Crystal & Space group & Case & Method & Remark & Result \\
\hline
a shorted capacitor of polar (Pca21) ZrO2 (001) between W(110) electrodes & - & 8 cation planes thick, bcc W strained to fit the film, abrupt single-domain model, polarization counted from cubic fluorite, with 1 O removed for each outermost cation at its top interface, polarized away from the top interface & TASK on r2SCAN+rVV10 geometries & not checked against measurements & out-of-plane electric field in the film (negative if it opposes the polarization) 3.9 MV/cm \\
zircon (ZrSiO$_{4}$) & - & oxygen-site nitrogen next to oxygen-site fluorine, lowest-energy configuration for each charge state & DD-r2SCAN & its two charges lie on unlike sites or axes; not checked against measurements & transition level above valence band (+1/0) 2.87 eV; pressure coefficient of the transition level's height above the valence band (+1/0) -5 meV/GPa; pressure coefficient of the transition level's depth below the conduction band (+1/0) 31 meV/GPa \\
titanium trialuminide & I4/mmm, #139 & antisite disorder, D022 structure, Bragg-Williams order parameter 0.75 (1 = perfect order, 0 = random), initialized ferromagnetically & PBEsol & relaxed without spin & mean size of an atom's magnetic moment 0.00 μB; largest size of an atom's magnetic moment 0.00 μB \\
N,F-codoped polar orthorhombic ZrO$_{2}$ (Pca2_1) with N on 1.56% and F on 1.56% of the anion sites & - & stress-free Zr$_{32}$O$_{62}$NF supercell, uniform polarization switching with interchange of the polar and nonpolar layers & HSE06 on r2SCAN+rVV10 geometries & - & calculated band gap (at the transition state) 5.06 eV \\
monoclinic hafnium(IV) oxide & - & hafnium-site tantalum next to hafnium-site aluminum, lowest-energy configuration for each charge state & HSE06 & the pair may not be bound; the supercell may bias an open shell's anisotropy; not checked against measurements & change in formation energy at a hydrostatic volume change of -1.5% (charge -2, Fermi level at the valence band top) -30 meV; change in formation energy at a hydrostatic volume change of +1.5% (charge -2, Fermi level at the valence band top) 71 meV; change in formation energy at -2% biaxial strain in the (001) plane (charge -2, Fermi level at the valence band top) -247 meV; change in formation energy at +2% biaxial strain in the (001) plane (charge -2, Fermi level at the valence band top) 200 meV; change in formation energy at -1% strain under uniaxial stress along [100] (charge -2, Fermi level at the valence band top) 73 meV; change in formation energy at +1% strain under uniaxial stress along [100] (charge -2, Fermi level at the valence band top) -64 meV \\
wurtzite aluminium nitride & P6$_{3}$mc, #186 & aluminum-site zirconium, net charge 0, electron spin 1/2, roughly Cs local symmetry & PBEsol on HSE06 geometries & - & net spin on all the Al atoms 0.22 electrons; net spin on all the N atoms 0.25 electrons; net spin on all the Zr atoms 0.53 electrons \\
amorphous In-Ga-Zn-O (In:Ga:Zn = 1:4:1) & - & Zn atom (bonded to 4 O; 3.65 Å from the defect) at an O vacancy (charge 0; the missing O was bonded to 3 Ga; nearest metals Ga at 2.2 Å, Ga at 2.3 Å, Ga at 2.3 Å, Zn at 2.8 Å and Ga at 3.1 Å) & HSE06 on r2SCAN geometries & such values missed their lab check; a learned potential made the glass; includes a lasting rearrangement of the glass & quadrupole coupling C_Q of ⁶⁷Zn -29.6 MHz \\
(101) face of α-cristobalite SiO$_{2}$ carrying 4.9 NH$_{2}$ per nm² & - & etch step (*O)3SiF + HCl(g) → (*O)2SiClF + *OH (HCl breaking the Si-O back bond), 1.63 nm² slab model & transition-state theory on r2SCAN+rVV10 & this method missed its lab check on barriers; the surface is metastable, as it has a lower form & log10 of the rate of crossing the barrier in s⁻¹ (from the gas at 1 Torr, per free site, 250 °C) -8.8; log10 of the rate of crossing the barrier in s⁻¹ (from the gas at 1 Torr, per free site, 600 °C) -4.3 \\
wolfram & Pm$\bar{3}$n, #223 & dissolved Ag & r2SCAN & this method missed its lab check & equilibrium activation energy of diffusion as an interstitial, from its most stable site 7.86 eV \\
hydroxylated m-ZrO$_{2}$(001) slab carrying 7.5 bridging OH groups per square nanometre & - & reaction O-AlMeCl* + H2O → O-AlCl(OH)* + CH4 (co-reactant's ligand exchange; following O-H* + AlMe2Cl → O-AlMeCl* + CH4; the grafted Al is bonded to two O and one OH of the surface), lateral cell size 1.07 nm² & transition-state theory on r2SCAN+rVV10 & this method missed its lab check on barriers; a higher saddle may lie on the way; the barrier may be largely the molecule's release from another site & log10 of the rate of crossing the barrier in s⁻¹ (from the gas at 1 Torr, per free site, 200 °C) 1.9; log10 of the rate of crossing the barrier in s⁻¹ (from the gas at 1 Torr, per free site, 300 °C) 2.0; log10 of the rate of crossing the barrier in s⁻¹ (from the gas at 1 Torr, per free site, 400 °C) 2.0; log10 of the rate constant of crossing the barrier in s⁻¹ (from the adsorbed state, 100 °C) -0.5; log10 of the rate constant of crossing the barrier in s⁻¹ (from the adsorbed state, 200 °C) 2.3; log10 of the rate constant of crossing the barrier in s⁻¹ (from the adsorbed state, 300 °C) 4.1 \\
gas-phase reaction WF6 + SiCl(OSiH3)3 → WClF5 + SiF(OSiH3)3 & - & second reactant: a molecular model of a chloride; surface modeled: silica & ωB97X-D3(BJ) & - & reaction entropy at 298 K and 1 bar 5.3 J/(mol K) \\
cobalt disilicide & Fm$\bar{3}$m, #225 & cobalt-site vanadium, chemical potentials bounded by the elemental phases or spontaneous vacancy formation, competing compounds not considered & RPBE on r2SCAN geometries & not checked against measurements & solution energy (Co-rich, V from bulk V) 2.12 eV; solution energy (Si-rich, V from bulk V) 0.88 eV \\
InAl3P4 & P-43m & W on In's site, an ordered alloy, with the pure elements as reservoirs & rev-vdW-DF2 with HSE06 band edges & not checked against measurements & formation energy with Fermi level in mid gap 2.77 eV; most stable charge with Fermi level in mid gap 1 e \\
Cl-precovered Mo(321) (7.2 Cl per nm²) with adsorbed H$_{2}$ & - & lateral cell area: 1.11 nm² & optB88-vdW//rev-vdW-DF2 & the same calculation in rev-vdW-DF2 missed its lab check on clean surfaces & adsorption energy (negative if bound) -0.18 eV \\
layered hexagonal ZnO doped with 25 cat% Ca, held flat & - & lattice-matched in plane to wurtzite (0001), biaxially strained by -3%, one SQS supercell (Zn$_{36}$Ca$_{12}$O$_{48}$) & r2SCAN+rVV10 & the same calculation in HSE06 missed its lab check & calculated band gap (counting any defect levels) 1.73 eV \\
bare NiSi (010) substrate (Pnma axes, b < a, c) & - & surface Ni atom (bonded to 5 Si, and to Cl of the adsorbate; 0.2 Å above the adsorbate-free surface's top heavy atom) beside reacted WCl5 (split into Cl4W (on Ni and Si) and Cl (on Si)), surface coverage 0.89 nm⁻² & PBEsol ΔSCF on r2SCAN+rVV10 geometries & its lab check passed, but had no case like this; the thin slab distorts; the surface is metastable, as it has a lower form; its calibration, in a metal, may not carry over; other products may be lower & core-level Ni 2p3/2 binding energy (from the Fermi level, calibrated to one measured line) 852.56 eV \\
amorphous In-Ga-Zn-O (In:Ga:Zn = 10:1:1) & - & O atom (bonded to 3 In at 2.07 to 2.11 Å), defect-free quenched configuration #6 & r2SCAN & such values missed their lab check; a learned potential made the glass & quadrupole coupling C_Q of ¹⁷O 3.20 MHz; field-gradient asymmetry η 0.28 \\
amorphous ZrO$_{2}$ film on amorphous Al$_{2}$O$_{3}$ & - & O atom (bonded to 3 Zr at 2.03 to 2.35 Å; 3.6 Å from the defect's centre; 1.7 Å into the amorphous ZrO2 from the interface) at interstitial H (charge -1; 4.0 Å into the amorphous ZrO2 from the interface) in a stack & PBEsol ΔSCF on HSE06 geometries & atoms' shifts narrowly missed their lab check; one small model of the interface; includes a wider rearrangement of the stack & core-level O 1s binding-energy shift (relative to the same atom without the defect) -0.13 eV; initial-state part of the O 1s shift (relative to the same atom without the defect) -0.17 eV; final-state (screening) part of the O 1s shift (relative to the same atom without the defect) 0.04 eV \\
hafnium zirconate & Pc, #7 & oxygen-site vacancy next to hafnium-site tantalum, polar orthorhombic phase, Hf and Zr in alternate (001) planes, charge 0, spin 1/2, on the O site with 2 Hf and 2 Zr at a mean 2.19 Å, about C1 symmetry, nucleus: Zr with 6 O at 2.07 to 2.36 Å, 3.27 Å from the atom with the most spin & PBEsol on HSE06 geometries & hardly checked against measurements for such a metal; the isotropic part is numerically unsure by about 3 MHz; the isotropic part lacks core polarization & isotropic ⁹¹Zr hyperfine coupling a 11.3 MHz \\
the gas-phase protolysis RhF6 + CH3CH2OH → Rh(CH3CH2O)F5 + HF & - & - & ωB97X-D3(BJ) & spin-contaminated; a ground state's spin is unsure; a species has a lower, rearranged form & Rh-O distance (new bond in the first product) 2.03 Å; Rh-O Mayer bond order (new bond in the first product) 0.52; Hirshfeld charge on the Rh in the first product 0.88 e \\
luzonite-type Ga$_{3}$AlAs$_{4}$ & - & aluminum-site palladium, chemically ordered alloy, elemental reservoirs (Δμ$_{i}$ = 0 for all species) & HSE06 & a hybrid suits this metal reservoir poorly; not checked against measurements & formation energy with Fermi level in mid gap 2.20 eV; most stable charge with Fermi level in mid gap -1 e; formation energy with Fermi level at valence band top (charge +1) 2.12 eV; formation energy with Fermi level at valence band top (charge 0) 2.34 eV; formation energy with Fermi level at valence band top (charge -1) 3.04 eV; formation energy with Fermi level at valence band top (charge -2) 4.27 eV \\
interstitial H near the interface of nitrided SiO2 on Si(110) & - & within amorphous SiO$_{2}$, 5.1 Å off interface 2, attached to 1 O in charge state q = +1, to 1 Si in charge state q = -1 & HISS & one site in one model; its depth differs with its charge; the same calculation in HSE06 missed its lab check & effective correlation energy U (charge 0) -1.77 eV \\
amorphous In-Ga-Zn oxide (In:Ga:Zn = 4:2:3) & - & O atom (neighbours Ga at 1.83 Å (which has 4 O), Zn at 2.00 Å (4 O), In at 2.11 Å (5 O); 2.72 Å from the defect) at an O vacancy (charge 0; the missing O was bonded to 2 In and 2 Zn; nearest metals Zn at 1.8 Å, In at 1.9 Å, Zn at 2.1 Å, In at 2.4 Å and Ga at 3.4 Å) & r2SCAN with half a core hole & such values missed their lab check; a learned potential made the glass & shift of the onset of the O K-edge absorption (relative to the same atom without the defect) -0.41 eV; shift of the centroid of the O K-edge absorption (relative to the same atom without the defect) -0.25 eV \\
wurtzite GaN co-doped with Ca (8.33% of cation sites) and Zr (8.33% of cation sites) & - & (0001) film, +2% biaxial strain, Ga$_{40}$Ca$_{4}$Zr$_{4}$N$_{48}$ SQS cell, homogeneous polarization switching via the h-BN-like structure & r2SCAN+rVV10 & - & mean travel of the anions relative to the cations 1.145 Å; effective charge of an anion over its travel -3.08 e \\
(0001) face of beta-Si$_{3}$N$_{4}$ carrying 6.0 NH$_{2}$ sites and 6.0 NH sites per nm² & - & band of the symmetric N-H stretch of hydrogen-bonded NH2 bonded to Hf and Si (one mode per cell) at the reacting site before the step N-H* + N-HfCl3* → (N)2HfCl2* + HCl (earlier: HfCl4 binds at N-H and loses Cl as HCl), A$_{cell}$ = 1.5 nm² & PBEsol & such values missed their lab check in r2SCAN+rVV10 & harmonic wavenumber 3244 cm-1 \\
nickel disilicide & Fm$\bar{3}$m, #225 & nickel-site aluminum, chemical potentials bounded by the elemental phases or spontaneous vacancy formation, competing compounds not considered & PBEsol on r2SCAN geometries & not checked against measurements & solution energy (Ni-rich, Al from bulk Al) 3.00 eV; solution energy (Si-rich, Al from bulk Al) 1.65 eV \\
GaAs & F-43m & Au on Ga's site at the As core of the perfect 60° dislocation, Burgers vector 1/2⟨110⟩, line along ⟨110⟩, glide plane (111), core structure: glide set, with a 5/7 ring and a single period, one defect per 16.0 Å of line & HSE06 on r2SCAN geometries & the same calculation in r2SCAN missed its lab check in Si & binding energy to the dislocation (positive if they attract, Fermi level at mid-gap, charge 0 at the core and -1 in the bulk) 1.25 eV; binding energy to the dislocation (positive if they attract, charge +1) 1.95 eV; binding energy to the dislocation (positive if they attract, charge 0) 1.57 eV; binding energy to the dislocation (positive if they attract, charge -2) 0.78 eV \\
4H-SiC & P63mc & Si on C's site next to interstitial O, in its lowest form at each charge & DD-r2SCAN & not checked against measurements & lowest principal value of the elastic dipole (positive if it expands the crystal) (charge +2, Fermi level at the valence band top) 5.6 eV; middle principal value of the elastic dipole (positive if it expands the crystal) (charge +2, Fermi level at the valence band top) 28.1 eV; highest principal value of the elastic dipole (positive if it expands the crystal) (charge +2, Fermi level at the valence band top) 41.3 eV \\
AlN (wurtzite), Y content 33.3% of cation sites & - & (0001) film, +1% biaxial strain, Al$_{32}$Y$_{16}$N$_{48}$ SQS cell, homogeneous polarization switching via the h-BN-like structure & PBEsol & - & spontaneous polarization (half the charge switched along c) 98.1 μC/cm² \\
H-passivated Ge(110) slab, one H per top Ge atom, with 2.9 HCl per square nanometre adsorbed on it & - & A = 1.36 nm² per surface cell & r2SCAN+rVV10 & a rebuilt layer, which a real surface needn't reach & mean Bader charge (added Cl bonded to 1 Ge) -0.57 e; mean Cl-Ge bond length (added Cl bonded to 1 Ge) 2.189 Å \\
clean Ir(111) & - & surface Ir atom (bonded to 9 Ir, and to 2 C of the adsorbate; 0.2 Å above the adsorbate-free surface's top heavy atom; one of 2 alike) beside reacted MgCp2 (split into C5H5Mg (on Ir) and C5H5 (on Ir)), surface coverage 0.98 nm⁻² & r2SCAN+rVV10 & other products may be lower & shortest bond length Ir-Ir 2.71 Å; longest bond length Ir-Ir 2.82 Å; shortest bond length Ir-C (to the adsorbate) 2.19 Å; longest bond length Ir-C (to the adsorbate) 2.21 Å \\
shorted capacitor of polar (Pca21) Hf0.5Zr0.5O2 (001) on Ti-ended TiN(111) and under Ir(111) & - & 8 cation planes thick, ordered alloy, rock-salt TiN and fcc Ir strained to fit the film, abrupt single-domain model, polarization counted from cubic fluorite, polarized toward the top interface & TASK on r2SCAN+rVV10 geometries & not checked against measurements; the top electrode is strained by up to 6.9% & out-of-plane electric field in the film (negative if it opposes the polarization) 11.2 MV/cm \\